Q: What does BEEF-vdW on rev-vdW-DF2 geometries give for an ordered monolayer of the carboxylic acid C8H8O2 (R-COOH → RCOO* + ½ H2, R = benzyl) on pristine (100) face of TiN (remark: this kind of calculation missed its lab check)?
A: The energetically most favorable coverage on a per-molecule basis (out of 3.2, 3.74 and 4.48) is 3.20 molecules/nm².

Q: What does r2SCAN meta-GGA give for a pair made of N replacing O and Si replacing Hf in HfZrO4 (HZO) in Pc, No. 7 (polar orthorhombic phase, Hf and Zr in alternate (001) planes, charge +3, at a 3-fold site of O, C1 symmetry, local vibrational mode: the highest of 2)?
A: The mode kinetic energy fraction on the defect N is 0.62, the squared amplitude of the normalised mass-weighted eigenvector on one O atom at a distance of 1.47 Å from the defect N is 0.16, the squared amplitude of the normalised mass-weighted eigenvector on one O atom at a distance of 1.46 Å from the defect N is 0.15 and the mode kinetic energy fraction on the defect Si is 0.06.

Task: estimate the result of a collision-limit estimate on ωB97M-V//PBE0-D3(BJ) for the gas-phase reaction Ta(CF3)Cl4 → TaCl4 + CF3 (remark: not checked against measurements).
Answer: upper-bound log10 k(p→∞) at 200 °C, with k in s⁻¹ -2.4 and upper-bound log10 k(p→∞) at 300 °C, with k in s⁻¹ 1.4

Q: What does HSE06-D3(BJ)//r2SCAN+rVV10 give for the etch step (*N)2SiF2 + HF(g) + H2O(g) → (*N)SiF3 + *NH + H2O(g) (HF breaking the Si-N back bond, with H2O as the proton's relay; once the site has reacted with 1 HF; the site also has a dative bond to *NH2) on β-Si3N4(0001) at surface densities of 6.0 F nm⁻² and 6.0 NH nm⁻² (1.50 nm² cell) (remark: one edge is a state of the slab's back)?
A: The calculated thin-slab energy gap before the reaction step, taking surface states into account is 5.00 eV, the slab valence band maximum (VBM) including surface states, relative to vacuum, before reaction is -7.13 eV, the energy of the lowest unoccupied state of the initial slab, referenced to vacuum is -2.13 eV and the calculated band gap of the thin slab at the transition state, including surface states is 4.99 eV.

Task: estimate the LC-ωPBE-D3(BJ)/SMD//B3LYP-D4 result for Ga-O scission by HOAc (aqueous, Ga2O3 modeled as the cluster Ga(OH)2(H2O)-OGa(OH)2(H2O)) (3 further explicit waters, etchant at 1 mol/L, a path on which the metal first binds the new group) (remark: this method missed its lab check; the metal has fewer neighbors than in many solids, so may react far more easily than its film; the metal may hold too few waters; ωB97M-V's barriers on metals are below measured ones; forms with a further bridge, which can be much lower, were left out).
Answer: log10 of the reaction rate per bond in 1/s from the Eyring equation at 25 °C with 1 M etchant 4.9

Task: estimate the GGA-PBEsol result for S diffusion along the coincidence interface of Cu(111) with Ta-terminated WC-type TaN(0001) (matched at 4:3 surface cells, rotated by 30°, TaN strained by -0.6% and -0.6%) (remark: the same calculation in r2SCAN missed its lab check; an idealized interface).
Answer: E_seg relative to the most stable bulk Cu site (negative = bound) -0.90 eV

Q: What does GGA-PBEsol give for the band of the Mo-F stretch of F bonded to Mo (one mode per cell) at the reacting site after the step O-H* + (O)2MoF4* → (O)3MoF3* + HF (earlier: MoF6 binds at O-H and loses F as HF, then the grafted group loses F as HF to another O-H) on hydroxylated α-Al2O3(0001) with a bridging OH density of 15.3 nm⁻² (1.4 nm² cell) (remark: such values missed their lab check in r2SCAN+rVV10; the product may have lower forms; less sure, as it couples to atoms that were held)?
A: The harmonic frequency ω is 649 1/cm.

Task: estimate the rev-vdW-DF2 result for AlH(CH3)2 on Al/Ir-terminated IrAl(110) with 2.9 preadsorbed PF3 per nm² (1.02 nm² cell) (remark: a bond is so stretched that an adsorbate may be little more than its pieces).
Answer: net Bader charge of the adsorbate 0.49 e, adsorption-induced work function change -0.06 eV and highest harmonic wavenumber of the adsorbate 3027 1/cm

Task: estimate the DD-PBE0 on HSE06 geometries result for Mn replacing Si in 3C-silicon carbide (3C polytype, charge +1, spin 1, about Td symmetry, nucleus: Si with 4 C at 1.88 to 1.91 Å, 3.1 Å from the atom with the most spin, mean of 12 alike) (remark: may be spin-contaminated; the isotropic part lacks core polarization).
Answer: Fermi-contact hyperfine coupling a for silicon-29 -14.0 MHz and silicon-29 dipolar hyperfine coupling constant (A∥ − A_iso)/2 -1.20 MHz

Task: estimate the r2SCAN+rVV10 result for the band of the antisymmetric Mo-C stretch of C bonded to Co, three Mo and O (the higher in wavenumber of 2 such; one mode per cell) at the reacting site after the step CoCp(CO)2 → Co(C5H5)(CO)* + CO* on clean Mo(110) surface (1.1 nm² cell) (remark: such values missed their lab check in r2SCAN+rVV10; the product may have lower forms).
Answer: harmonic frequency ω 470 1/cm and harmonic wavenumber after deuteration (H → D) 469 1/cm

Q: What does r2SCAN-D4/SMD//B3LYP-D4 give for the cleavage of the Si–Ge bond by aqueous HF2⁻ in the SiH2(OH)-Ge(SiH3)3 cluster model of SiGe (3 further explicit waters, etchant at 1 mol/L, associative path) (remark: this method missed its lab check; rough, as its top isn't a saddle; ωB97M-V's barriers for Ge and SiGe are far above those from measured etch rates)?
A: The Gibbs free energy barrier at 25 °C (largest rise from the reactants or any preceding minimum) is 41.0 kJ mol⁻¹ and the log10 of the reaction rate per bond in 1/s from the Eyring equation at 25 °C with 1 M etchant is 5.6.

Q: What does r2SCAN+rVV10 give for Ruddlesden-Popper Sr5Zr4O13 (stress-free, space group Cmc21) (remark: not checked against measurements)?
A: The effective coordination number of Zr is 6, the maximum Zr displacement from the ideal position is 0.11 angstrom and the maximum O displacement from the ideal position is 0.48 angstrom.